DFT results

compound & space group & case & functional & remark & result & observed \\
\hline
N$_{2}$WZn & P6$_{3}$mc, hexagonal & at 300 K & DFT-r2SCAN & - & Λ$_{median}$ of heat-carrying phonons 45 nm; median velocity of the phonons responsible for heat conduction 3.3 km s⁻¹; κ-weighted median phonon relaxation time 12 ps & - \\
Ga$_{2}$La$_{4}$O$_{9}$ cuspidine & - & - & DFT-r2SCAN & - & total (electronic + ionic) dielectric constant 16.0 & - \\
As$_{2}$SSe$_{2}$ & R3m, rhombohedral & - & r2SCAN+rVV10 & has imaginary modes & min. phonon freq. (imag. as negative) -82 cm^-1; phonon cut-off frequency ν$_{max}$ 300 cm^-1; zone-center wavenumber ν$_{LO}$ of the highest longitudinal mode 300 cm^-1 & - \\
OZn & F$\bar{4}$3m, cubic & - & DFT-r2SCAN & - & highest polar LO phonon frequency 559 cm^-1 & OZn (wurtzite, P63mc): zone-centre LO phonon 574 cm⁻¹ (A1 (E parallel to c)) \\
Cu2GaAlS4 & I-4 & - & DFT-r2SCAN & - & highest polar LO phonon frequency 469 cm^-1 & - \\
Ba$_{2}$O$_{6}$Sc$_{2}$Sr & I4/mmm, tetragonal & at 300 K & DFT-r2SCAN & - & cutoff frequency for 50% of the phonon heat transport in 100 nm grains 99 cm^-1; cutoff frequency for 90% of the phonon heat transport in 100 nm grains 358 cm^-1 & - \\
B1 CZr & - & electron carriers & HSE06+SOC & - & S at carrier concentration 1e+18 cm⁻³ and T = 900 K -19 μV K⁻¹; S at carrier concentration 1e+19 cm⁻³ and T = 900 K -19 μV K⁻¹; S at carrier concentration 1e+20 cm⁻³ and T = 900 K -19 μV K⁻¹; S at carrier concentration 1e+21 cm⁻³ and T = 900 K -22 μV K⁻¹ & - \\
CoO$_{9}$Sr$_{3}$Ti$_{2}$ & P$\bar{3}$m1, trigonal & - & r2SCAN+U & - & phonon cut-off frequency ν$_{max}$ 832 cm^-1; zone-center wavenumber ν$_{LO}$ of the highest longitudinal mode 831 cm^-1; average phonon frequency 326 cm^-1; Debye temperature from the mean phonon frequency 625 K; largest frequency gap in the phonon band structure 160 cm^-1; zero-point energy correction 60.6 meV atom⁻¹ & - \\